[r2SCAN] columbite-type ZnV₂O₆, absolute temperature 300 K: 3rd-order/2nd-order force ratio in percent for thermal displacements with classical statistics = 15, percent 4-phonon contribution to τ⁻¹ of heat-carrying phonons = 9, wave-like tunneling share of κL in percent = 23